## monoclinic CuAl (space group C2/m), v_{Cu} center, Cu (2a) site, unit cell with β = 125°
PBEsol + defect scattering theory results
remark: not checked against measurements
average residual resistivity per at.% over crystal directions, dilute limit: 3.38 μΩ cm per at.%

## a-HfO₂ with a surface OH coverage of 6.7 per nm², MoCl5 adsorbed on a full inhibitor layer of (dimethylamino)trimethylsilane (bound by SiMe3(NMe2) + H* → SiC3H9* + C2H7N; 2.5 per nm²), A = 1.19 nm², P = 10 Pa
transition-state theory on rev-vdW-DF2//r2SCAN+rVV10 results
remark: not checked against measurements; one patch of a glass that a learned potential made; with estimated vibrations
log10 of the equilibrium fractional coverage of the molecular (non-dissociated) precursor state at 400 °C, ignoring its reactions: -9.0

## bare TiN(100) vs. amorphous Al₂O₃ (7.2 OH nm⁻²), initial uptake of Mo(C6H6)2 after the inhibitor acetic acid (100 Pa; a full layer wherever it stays), at 10 Pa precursor
transition-state theory on rev-vdW-DF2//r2SCAN+rVV10 (no better than guessing on published processes) results
remark: this method missed its lab check on sticking probabilities; first steps on ideal surfaces, not a film's selectivity; one patch of a glass that a learned potential made; the slab has a lower form; this approach missed its lab check on selectivity; uptake on Al2O3 is rough; uptake on TiN(100) is rough
log₁₀ of the uptake selectivity ratio, TiN(100) over Al₂O₃, at 150 °C: -28.1
log₁₀ of the uptake selectivity ratio, TiN(100) over Al₂O₃, at 250 °C: -23.1
log₁₀ of the uptake selectivity ratio, TiN(100) over Al₂O₃, at 350 °C: -19.6

## SiFCH₃ dissociation into CH₃ and SiF on the Si-terminated (011) surface of MnP-type RhSi (lattice axes b < a < c)
RPBE//rev-vdW-DF2 results
barrier height from the adsorbed reactant to the transition state: 0.90 eV

## WSe₂ (3 layers, stacking AbA/CaC/AbA), stacking written from the bottom layer up, anion sites capitalized, field-effect doping with two symmetric gates, 300 K electronic temperature, no relaxation upon doping, top vacuum referenced to bottom vacuum, both extrapolated to the midpoint between the two surface atomic planes
r2SCAN+rVV10 results
remark: this method missed its lab check
potential jump when doped with 3×10¹³ e⁻/cm²: 0.0 mV

## a-Al₂O₃ with a surface OH coverage of 7.2 per nm², Mo(CO)6 adsorbed on a full inhibitor layer of 1,3-dimethylimidazol-2-ylidene (bound by IMe → IMe*; 0.9 per nm²), A = 1.11 nm², P = 10 Pa
transition-state theory on rev-vdW-DF2//r2SCAN+rVV10 results
remark: not checked against measurements; one patch of a glass that a learned potential made; the slab has a lower form; with estimated vibrations
log10 of the equilibrium fractional coverage of the molecular (non-dissociated) precursor state at 250 °C, ignoring its reactions: -6.8

## wurtzite ZnO with Sn on 4.17% of the cation sites and compensating vacancies on 4.17% of the cation sites, stress-free, one quasi-random Zn44Sn2O48 cell
DFT (LDA) results
remark: not checked against measurements
unit-cell dimension a: 3.217 angstrom
c lattice parameter: 5.085 angstrom

## reaction Rh(MeCp)(chd)(g) + 1/2 chd(g) → Rh(s) + 5/2 C6H6(g) + 2 H2(g), chd: 1,3-cyclohexadiene
rev-vdW-DF2 results
remark: this method missed its lab check, putting depositions too far uphill
electronic contribution to the reaction energy: -0.45 eV
Gibbs reaction energy at 200 °C, all gases at 1 bar each: -2.69 eV
Gibbs reaction energy at 300 °C, all gases at 1 bar each: -3.07 eV
Gibbs reaction energy at 400 °C, all gases at 1 bar each: -3.45 eV

## zinc blende Si₀.₅Ge₀.₅ (space group F-43m), Bᵢ center, an ordered alloy, charge 0, spin 1/2, about Cs symmetry, nucleus: Si with 4 Ge at 2.40 to 2.46 Å, 5.85 Å from the atom with the most spin
DD-PBE0 on HSE06 geometries results
remark: this charge is never the stable one
∫(ρ↑ − ρ↓) dV over the atom's Voronoi cell: 0.038 electrons

## a-InGaZnO₄ obtained at a quenching rate of 270 K ps⁻¹, O atom (bonded to 3 In and 1 Ga; 3.06 Å from the defect) at an O vacancy holding two H (charge +2; as one H on metal and a hydroxyl; the missing O was bonded to 2 In, 1 Ga and 1 Zn; nearest metals Ga at 1.7 Å, Zn at 2.2 Å, In at 2.3 Å, In at 2.3 Å and In at 3.7 Å)
LAK on r2SCAN geometries results
remark: such values missed their lab check; a learned potential made the glass
oxygen-17 quadrupolar coupling C_Q: 2.16 MHz

## dissociative ionization of gaseous PbCl₃ into PbCl₂ + Cl⁺ + 2 e⁻ by electron impact
B2GP-PLYP-D3(BJ)//ωB97X-D3(BJ) results
remark: not checked against measurements
reaction threshold energy from thermochemistry at 0 K: 13.87 eV

## reaction Ir(cod)Cp(g) + 5/11 (CH3)3CNH2(g) → Ir(s) + 1.795 cod(g) + 5/11 HCN(g), cod: 1,5-cyclooctadiene
CCSD(T) with measured sublimation enthalpies results
ΔH_r at 298 K: 1.03 eV

## the reaction SiCl3N(CH3)2* → N(CH3)2* + SiCl3* on Si-terminated C49-TiSi2(021) (axes a < c < b)
harmonic transition-state theory on RPBE//rev-vdW-DF2 results
remark: only an estimate, as no saddle converged; the reactant is unbound in this method, so this means little
log10 k_f(200 °C) in s⁻¹: -6.8
log10 k_f(300 °C) in s⁻¹: -3.4
log10 k_f(400 °C) in s⁻¹: -1.0

## gas-phase reaction GeH3(OtBu) → GeH2(OtBu) + H
ωB97M(2)//PBE0-D3(BJ) results
bond dissociation energy at 298 K (as an enthalpy): 347.1 kJ/mol

## bare (010) surface of NiSi (space group Pnma, b < a and b < c), O atom (bonded to H and C, and to Ni of the surface) of intact adsorbed acetic acid, adsorbate coverage of 0.89 per nm²
RPBE ΔSCF on r2SCAN+rVV10 geometries results
remark: not checked against measurements; the thin slab distorts; the surface is metastable, as it has a lower form; at best metastable, as a reacted form is lower
O 1s core-electron binding energy shift (ΔCEBE) from the O with bonded neighbours H and C in AcOH vapour, once the pre-adsorption work function is added to the surface value: -2.79 eV

## one iron atom on an unsupported 1T-HfS₂ monolayer with two sulfur vacancies, one on each side, at the closest possible distance, at the relaxed adatom position
r2SCAN+rVV10 results
Fe Bader charge: -0.28 e
Hirshfeld moment on Fe: 2.48 μB
N↑ − N↓: 2 μB
minimum Fe–S distance: 2.25 angstrom
minimum Fe–Hf distance: 2.63 angstrom

## gas-phase dissociative ionization e⁻ + RhMe2 → RhMe⁺ + CH3 + 2 e⁻
ωB97M-V//ωB97X-D3(BJ) results
remark: not checked against measurements
reaction threshold energy from thermochemistry at 0 K: 10.00 eV

## Ni3Al (space group Pm-3m), interstitial B, most stable site, B next to 6 Ni, B taken from B2H6 with release of H2
RPBE on rescaled r2SCAN geometries results
remark: not checked against measurements; run without spin, though r2SCAN would give the crystal moments
heat of solution without zero-point correction: -0.73 eV
heat of solution with the ZPE correction calculated in r2SCAN: -1.02 eV

## amorphous In-Ga-Zn-O (In:Ga:Zn = 1:2:1), O atom (neighbours Ga at 1.82 Å (which has 4 O), Ga at 1.96 Å (6 O), Zn at 1.97 Å (5 O)), defect-free quenched configuration #3, spectral broadening 1 eV, measured ZnO peak used as the energy calibration standard
r2SCAN with half a core hole results
remark: not checked against measurements; a learned potential made the glass
O K-edge absorption cross section at the 1st of 3 peaks: 1.07 Mb
cross section at the 2nd of 3 maxima in the O K-edge NEXAFS: 1.12 Mb
oxygen K-edge X-ray absorption cross section at peak 3 of 3: 0.75 Mb

## splitting of the Ti–N bond of Ti(OH)₃-NHTi(OH)₃ (a molecular model of the oxidised surface of titanium nitride) on reaction with HBr in water, route starting with metal binding of the new group, in 1 M pre-associated etchant with 3 extra explicit solvent waters
ωB97M-V/SMD//B3LYP-D4 results
remark: this method missed its lab check; the change with temperature is unreliable; the metal has fewer neighbors than in many solids, so may react far more easily than its film; the metal may hold too few waters; ωB97M-V's barriers on metals are below measured ones; forms with a further bridge, which can be much lower, were left out
ΔG‡ at 80 °C (maximum rise in G from the reactants or any prior minimum): 33.9 kJ/mol
log10 of the reaction rate per bond in 1/s from the Eyring equation at 80 °C with the preassociated etchant complex at 1 M: 7.9

## In₂O₃ in the amorphous state, O atom (bonded to 4 In; 3.22 Å from the defect) at interstitial H (charge -1; as H on metal; nearest metals In at 1.8 Å, In at 2.0 Å, In at 2.8 Å, In at 3.2 Å and In at 3.3 Å)
DFT-r2SCAN results
remark: such values missed their lab check; a learned potential made the glass; usually not the lowest form at this charge
oxygen-17 quadrupolar coupling C_Q: 1.78 MHz
quadrupolar asymmetry: 0.78

## antipolar orthorhombic (Pbca) Hf0.5Zr0.5O2 with In on 3.12% of the cation sites and Ta on 3.12% of the cation sites, stress-free, one quasi-random Hf15Zr15InTaO64 cell
HSE06 on r2SCAN+rVV10 geometries results
remark: not checked against measurements
energy above the polar orthorhombic phase (Pca2_1): -10.4 meV per formula unit

## the gas-phase protolysis NbCl5 + HN(CH3)2 → Nb(N(CH3)2)Cl4 + HCl
transition-state theory with Eckart tunneling on CCSD(T)//ωB97X-D3(BJ) results
remark: the same calculation in ωB97M-V missed its lab check on rates; its basis overbinds saddles with such heavy atoms, so the barrier is probably too low
log10 of the high-pressure-limit rate constant (cm³ molecule⁻¹ s⁻¹) at 100 °C: -18.6
log10 of the high-pressure-limit rate constant (cm³ molecule⁻¹ s⁻¹) at 200 °C: -17.7
log10 of the high-pressure-limit rate constant (cm³ molecule⁻¹ s⁻¹) at 300 °C: -17.0
log10 of the high-pressure-limit rate constant (cm³ molecule⁻¹ s⁻¹) at 400 °C: -16.5

## gas-phase ion-pair formation e⁻ + SiEt(OMe) → Si(OMe)⁺ + C2H5⁻ + e⁻
ωB97M-V//ωB97X-D3(BJ) results
remark: not checked against measurements
reaction threshold energy from thermochemistry at 0 K: 9.28 eV

## AlClI₃* -> AlI₃* + Cl* on γ-TiAl(110) with Al termination
harmonic transition-state theory on rev-vdW-DF2 results
remark: this method missed its lab check on barriers; a bond is so stretched that an adsorbate may be little more than its pieces; the saddle has no imaginary mode on a rigid slab; a reactant or product has no intact minimum; further bonds break past the saddle
log10 k_f(200 °C) in s⁻¹: 11.8
log10 k_f(300 °C) in s⁻¹: 11.8
log10 k_f(400 °C) in s⁻¹: 11.9

## dissociation of adsorbed SiI₃ into SiI₂* and I* on Si-terminated Mo₃Si(110)
harmonic transition-state theory on RPBE//rev-vdW-DF2 results
log10 k_f(200 °C) in s⁻¹: 10.8
log10 k_f(300 °C) in s⁻¹: 11.1
log10 k_f(400 °C) in s⁻¹: 11.3
log10 of the reverse rate coefficient in s⁻¹ per surface site at 300 °C, for unit coverages of the reacting species: 11.0

## isolated neutral Fe–Os diatomic system, pair energy minus the sum of the isolated-atom energies, lowest state found
scalar-relativistic ωB97M-V results
remark: not checked against measurements; lacks spin-orbit coupling, which matters here
two-body interaction energy at 1 Å separation: 133.1 eV
two-body interaction energy at 1.1 Å separation: 78.22 eV
two-body interaction energy at 1.2 Å separation: 45.27 eV
two-body interaction energy at 1.3 Å separation: 25.83 eV
two-body interaction energy at 1.4 Å separation: 14.56 eV
two-body interaction energy at 1.5 Å separation: 8.194 eV

## amorphous In-Ga-Zn oxide (In:Ga:Zn = 2:2:1), O atom (neighbours Ga at 1.97 Å (which has 5 O), In at 2.17 Å (5 O), In at 2.32 Å (5 O), In at 2.33 Å (5 O)), defect-free, quenched sample 6
LAK ΔSCF on r2SCAN geometries results
remark: not checked against measurements; a learned potential made the glass
core-electron binding energy shift ΔCEBE of O 1s from the O mean in the defect-free film: -0.03 eV

## atomic H adsorbed on Si(100)-(2×1), with one H on each dimer atom, coverage 0.85 per nm²
rev-vdW-DF2//r2SCAN+rVV10 results
remark: not checked against measurements; a bond of the surface opens
adsorption energy (negative if bound): -1.36 eV
binding energy relative to ½ H₂ (negative = more stable than ½ H₂): 1.07 eV

## CHCHC adsorbed on the Ru(0001) surface
r2SCAN+rVV10//rev-vdW-DF2 results
remark: the same calculation in rev-vdW-DF2 missed its lab check
formation energy relative to CH₄(g) and H₂(g): 2.81 eV

## the aqueous cleavage of the Ge-Sn bond of GeF3-SnH3 (a cluster model of GeSn) by F⁻, 3 further explicit waters, etchant at 1 mol/L, associative path
ωB97M-V/C-PCM//B3LYP-D4 results
remark: this method missed its lab check
ΔG‡ at 25 °C (maximum rise in G from the reactants or any prior minimum): 103.0 kJ/mol
log10 of the reaction rate per bond in 1/s from the Eyring equation at 25 °C with 1 M etchant: -5.2

## aqueous cleavage of the Si-H bond of Si(SiH3)(PH2)(OH)-H (a cluster model of silicon with phosphorus) by HF2⁻, 1 M etchant, 3 more waters treated explicitly, associative channel
DLPNO-CCSD(T)/CBS//B3LYP-D4 plus ωB97M-V/SMD solvation results
remark: this method missed its lab check
reactant-complex free energy at 25 °C, referenced to the free reactants: 26.5 kJ/mol
ΔG‡(TS1) vs. separated reactants (Si–F formation, 25 °C): 61.4 kJ/mol
G_rel of the intermediate (adduct, 25 °C, separated reactants as reference): 39.4 kJ/mol
free energy of the Si–H cleavage/H-transfer transition state TS2 at 25 °C relative to the reactants at infinite separation: 64.3 kJ/mol
Gibbs free energy change from the separated reactants to the product complex at 25 °C: -80.2 kJ/mol